Computed values

DD-PBE0 on HSE06 geometries gives a calcium–vacancy defect pair (CaHf–VO) in baddeleyite-type HfO2 (charge +1, spin 1/2, on the O site with 3 Hf at a mean 2.08 Å, about C1 symmetry, nucleus: O with 2 Hf at 2.12 to 2.23 Å and 1 Ca at 2.26 Å, with the most spin) (remark: this charge is never the stable one) a ¹⁷O A_iso of -42.5 MHz, a ¹⁷O dipolar hyperfine coupling T (A∥ = a_iso + 2T) of -121 MHz, a ¹⁷O C_Q of -14.3 MHz and a net spin within the atom's Voronoi cell of 0.810 electrons. BEEF-vdW on rescaled rev-vdW-DF2 geometries gives substitutional S at the Ti site 1.1 Å below the Si/Ti-terminated Ti5Si3(0001) surface (S relaxes off the site) (remark: the same calculation in rev-vdW-DF2 missed its lab check on pure metals; metastable, as the impurity lies over 1 eV lower away from the site) a substitution energy of S for Ti (S referenced to gas-phase H2S minus H2, Ti to solid Ti) of 2.62 eV and a ΔE_seg (this site minus the equivalent site at 3.8 Å depth) of -0.02 eV. r2SCAN ΔSCF on r2SCAN+rVV10 geometries predicts that an O atom (in C5H8O2; bonded to C, and to Si of the surface; accepting an H bond from O) of reacted acetylacetone (enol) (turned into C6H11O2 (with CH3 from the slab, on Si)) on a-SiO2 with 2.1 OSiMe3/nm² and 2.1 OH/nm² (coverage 0.69 per nm²) (remark: its lab check passed, but had no case like this; one small patch, and a learned potential made the glass; the surface is metastable, as it has a lower form; other products may be lower) has an O 1s BE (vs. E_vac of the adsorbate-free surface, one-point calibration to experiment) of 536.62 eV, an O 1s binding energy shift relative to the substrate peak of -0.96 eV, a ΔBE_initial(O 1s) vs. substrate peak of -0.65 eV and a final-state component of the O 1s CLS (referenced to the substrate line) of -0.31 eV. HSE06 ΔSCF on r2SCAN geometries predicts that an O atom (neighbours Ga at 1.85 Å (which has 5 O), Zn at 1.89 Å (4 O), Ga at 1.97 Å (4 O); 2.52 Å from the defect) at an O vacancy holding one H (charge +1; as H on metal; the missing O was bonded to 2 Ga and 1 Zn; nearest metals Ga at 1.6 Å, Zn at 1.9 Å, Ga at 2.1 Å, Zn at 3.4 Å and Zn at 3.7 Å) in a-GaZnO (Ga:Zn = 2:1) (remark: not checked against measurements; a learned potential made the glass; without the cell's charged background, about 0.2 eV higher per unit of positive charge) has an O 1s XPS binding energy shift vs. the mean over O atoms in the defect-free film of -0.89 eV. harmonic transition-state theory on optB88-vdW//rev-vdW-DF2 predicts that the dissociation of adsorbed SiH3N(CH3)2 into adsorbed N(CH3)2 and SiH3 on the Co/Si-terminated CoSi(100) surface bearing 8.5 Cl atoms per nm² (1.17 nm² cell) (remark: the same calculation in rev-vdW-DF2 missed its lab check on clean surfaces' barriers; the surface itself rearranges; the layer rearranges into a higher form than its reference, and a lower one may exist; a lower path, on which other bonds change too, may exist; only an estimate, as no saddle converged; may be too fast, as any rise to the separated fragments isn't counted) has a lg(k_fwd/s⁻¹) at 200 °C of -33.2, a lg(k_fwd/s⁻¹) at 300 °C of -25.8, a lg(k_fwd/s⁻¹) at 400 °C of -20.6 and a log10(s_r) at 300 °C, with s_r the reactive sticking coefficient without blocking by the layer of -37.6. RPBE on rescaled r2SCAN geometries gives Cl bound to a monovacancy in Au (Fm-3m) (Cl next to 12 Au, including the vacancy's formation, Cl taken from Cl2 gas) (remark: not checked against measurements) a solution energy E_sol excluding zero-point energy of 1.31 eV and an impurity solution energy after r2SCAN zero-point correction of 1.32 eV. DFT-r2SCAN predicts that an O atom (bonded to 4 In; 2.70 Å from the defect) at interstitial H (charge -1; as H on metal; nearest metals In at 1.9 Å, In at 2.1 Å, In at 2.9 Å, In at 3.3 Å and In at 3.4 Å) in amorphous form of In2O3 (remark: such values missed their lab check; a learned potential made the glass; usually not the lowest form at this charge) has a ¹⁷O quadrupole coupling C_Q (eQV_zz/h) of 1.65 MHz and a quadrupole asymmetry parameter η of 0.75. r2SCAN+rVV10 gives the band of the antisymmetric N-H stretch of weakly hydrogen-bonded NH2 bonded to Si (the higher in wavenumber of 2 such; one mode per cell) at the reacting site after the step N-H* + HfI4 → N-HfI3* + HI on β-Si3N4(0001) with 6.0 NH2 and 6.0 NH per nm² (1.5 nm² cell) (remark: not checked against measurements; the product may have lower forms) a surface-normal component of the infrared intensity per cell of 5.7 km/mol. r2SCAN molecular dynamics gives one impact of a neutral 50 eV Ar atom on pristine MgO(100) (incident along the normal, aimed at a point 0.1 Å from the highest Mg atom, on a line that passes 0.10 Å from Mg at the top and 0.09 Å from O 2.1 Å below the top, slab at 0 K, depths below the host's highest atom, negative above it) (remark: one trajectory, not a mean) a distance from the projectile to the nearest atom at 28 fs of 1.99 Å, a distance from the projectile to the nearest atom at 69.4 fs of 2.42 Å, a distance from the projectile to the nearest atom at 112.9 fs of 2.74 Å, a distance from the projectile to the nearest atom at 148.3 fs of 2.68 Å, a distance from the projectile to the nearest atom at 165.2 fs of 3.00 Å and a distance from the projectile to the nearest atom at 200.7 fs of 4.21 Å. r2SCAN-D4/SMD//B3LYP-D4 predicts that the aqueous cleavage of the Si-O bond of Si(OH)3-OPO(OH)2 (a cluster model of phosphosilicate glass) by F⁻ with NH4⁺ (3 further explicit waters, etchant at 1 mol/L, its parts already together, associative path) (remark: this method missed its lab check) has a ΔG_RC relative to isolated reactants (T = 25 °C) of -38.5 kJ/mol, a Gibbs energy of activation Δ‡G for TS1 measured from the isolated reactants (formation of the Si-F bond, 25 °C) of -4.5 kJ/mol, a Gibbs free energy change for forming the intermediate adduct from the separated reactants at 25 °C of -39.4 kJ/mol, a Gibbs free energy of TS2 (Si–O bond cleavage) relative to the separated reactants at 25 °C of -31.6 kJ/mol and a product-complex free energy at 25 °C, referenced to the free reactants of -56.7 kJ/mol. ωB97M-V//ωB97X-D3(BJ) gives gaseous AlMe(NC4H8) (name: methyl(pyrrolidino)aluminium) (remark: not checked against measurements) an adiabatic ionisation potential (AIP) of 5.99 eV. DFT-HSE06 gives a tungsten substitutional on gallium (WGa) in GaP (charge +1, spin 1, about Td symmetry, nucleus: P with 4 Ga at 2.35 to 2.37 Å, 5.94 Å from the atom with the most spin, mean of 12 alike) a net spin within the atom's Voronoi cell of 0.004 electrons and a N_p↑ − N_p↓ in the atom's PAW sphere of 0.002 electrons. DD-PBE0 on HSE06 geometries predicts that substitutional cadmium (CdC) in cubic diamond (C) (charge +1, spin 3/2, about Td symmetry, nucleus: C with 4 C at 1.52 to 1.54 Å, 3.66 Å from the atom with the most spin, mean of 12 alike) has an isotropic HFCC for ¹³C of 2.15 MHz, a ¹³C anisotropic hyperfine parameter b (A∥ = a + 2b) of 0.58 MHz and a net spin within the atom's Voronoi cell of 0.010 electrons. harmonic transition-state theory on rev-vdW-DF2 predicts that the reaction Ni(CH2CHCH2)2* + H* → Ni(CH2CHCH2)* + CH3CHCH2* on Al-terminated Ni2Al3(10-11) (remark: this method missed its lab check on barriers; a lower path, on which other bonds change too, may exist; an earlier saddle may be higher) has a base-10 logarithm of the per-site forward rate constant in s⁻¹ at 200 °C and unit coverages of -1.1, a base-10 logarithm of the per-site forward rate constant in s⁻¹ at 300 °C and unit coverages of 1.3, a base-10 logarithm of the per-site forward rate constant in s⁻¹ at 400 °C and unit coverages of 3.0 and a lg(k_rev/s⁻¹) at 300 °C, site-normalised, unit coverages of -4.5. r2SCAN+rVV10 predicts that the band of the Co-C stretch of CH bonded to two C and Co (mixed with the skeletal bend at CH bonded to two C and Co; one mode per cell) at the reacting site after the step CoCp(CO)2 → Co(C5H5)(CO)* + CO* on pristine Ru(0001) slab (1.0 nm² cell) (remark: not checked against measurements; the product may have lower forms) has a surface-normal component of the infrared intensity per cell of 0.0 km/mol. DD-r2SCAN gives a magnesium–magnesium defect pair (MgAl–MgAl) in AlN (in its lowest form at each charge) (remark: not checked against measurements) a (0/+1) CTL above the VBM of 0.50 eV, a dε(+1/0)/dP, referenced to the VBM of -4 meV/GPa and a pressure dependence of the (+1/0) level depth below E_C, d(E_C − E_T)/dP of 48 meV/GPa. RPBE//rev-vdW-DF2 predicts that the reaction Mo((CH3)3CN)2Cl* + Al(CH3)3Cl* → Mo((CH3)3CN)2(CH3)Cl* + Al(CH3)2Cl* on Mo(110) (remark: this method puts whole depositions too far uphill; a pose with a barely broken bond is lower; a ligand is bound by another atom than usual) has a surface reaction energy ΔE, each adsorbate in its own cell of -0.10 eV. rev-vdW-DF2//r2SCAN+rVV10 predicts that the reaction Zr* + 4 F* + 4 Sn(acac)2(g) → Zr vacancy + Zr(acac)4(g) + 4 SnF(acac)(g) at a top Zr atom (originally bonded to 6 F; already out on the surface, 6.4 Å from its lattice site) on fluorinated monoclinic ZrO2(-111), with 18.0 F per nm² (in a rebuilt form of the surface, 1.33 nm² cell) (remark: r2SCAN+rVV10 missed its lab check on which materials etch; the surface has many rebuilt forms, and lower ones may exist; the surface is metastable, as it has a lower form) has an energy of the overall reaction per atom removed of 1.40 eV. DFT-r2SCAN predicts that the Ga vacancy at the Ga core of the Lomer edge dislocation in GaAs (F-43m) (Burgers vector 1/2⟨110⟩, line along ⟨110⟩, glide plane (001), core structure: 5/7 ring, one defect per 16.0 Å of line) (remark: this method missed its lab check in Si; may be much too strong, as the cell's other dislocations add to the shear; the crystal between the cell's cores is strongly sheared; a neighbour fills the vacancy at the core or in the bulk) has a defect–dislocation binding energy for q = 0, positive for attraction of 1.28 eV. PBE0-D3(BJ) on r2SCAN+rVV10 geometries predicts that the reaction Si-Si + H2 → Si-H + H-Si of one molecule with one Si-Si bond in hydrogenated silicon-rich silicon nitride (SRN, a-SiN:H, H atomic fraction 13%) represented by Si52N56H16 (at one 2.37 Å bond picked as typical, with the attacked Si bonded to 1 H, 2 N and 1 Si, and the leaving Si to 2 N and 2 Si at angles of 105°, 115° and 124° to the bond) (remark: not checked against measurements; the glass is a bond-switching model) has a ΔE(free molecule + empty glass → pre-reaction complex) of 1.50 eV. DFT-HSE06 gives a vacancy–hydrogen defect pair (V_Al–H_i) in theta-Al2O3 (charge +1, spin 3/2, on the Al site with 4 O at a mean 1.77 Å, about Cs symmetry, nucleus: Al with 6 O at 1.85 to 2.01 Å, 1.91 Å from the atom with the most spin, mean of 2 alike) (remark: the isotropic part lacks core polarization) an aluminum-27 A-tensor principal value closest to zero of -7.01 MHz, an intermediate-magnitude principal component of A(²⁷Al) of -8.12 MHz and a largest-magnitude principal component of A(²⁷Al) of -8.35 MHz. PBEsol on rescaled r2SCAN geometries predicts that a freestanding 1.28-nm-thick (0001)-oriented thin film of WC (P-6m2) (9 atomic layers, both faces W-terminated, with 6.8 H atoms/nm² adsorbed in an ordered layer on the top face) (remark: this method missed its lab check on elements' work functions) has a mean work function φ (upper and lower surfaces) of 4.71 eV. LAK on r2SCAN geometries gives an H atom (of a hydroxyl; nearest O at 1.013 and 1.49 Å; its O has Zn at 1.98 Å (which has 4 O), In at 2.17 Å (6 O), Zn at 2.19 Å (5 O)) at interstitial H (charge +1; as a hydroxyl; nearest metals Zn at 2.4 Å, Zn at 2.5 Å, In at 2.5 Å, Ga at 2.7 Å and In at 2.7 Å) in amorphous In-Ga-Zn oxide (In:Ga:Zn = 2:1:3) (remark: such values missed their lab check, which had only other elements; a learned potential made the glass; includes a lasting rearrangement of the glass) a ²H quadrupole coupling C_Q (eQV_zz/h) of 0.152 MHz and a quadrupole asymmetry parameter η of 0.14. ωB97M-V/C-PCM//B3LYP-D4 gives Ti–O bond cleavage in Ti(OH)3-OTi(OH)3 (a cluster model of TiO2) by OH⁻ in aqueous solution (no further explicit waters, etchant at 1 mol/L, hydrolysis) (remark: this method missed its lab check; the change with temperature is unreliable; the metal has fewer neighbors than in many solids, so may react far more easily than its film; the metal may hold too few waters; with so few waters the barrier may be far off; ωB97M-V's barriers on metals are below measured ones; forms with a further bridge, which can be much lower, were left out) a log10 of the reaction rate per bond in 1/s from the Eyring equation at 80 °C with 1 M etchant of 8.3.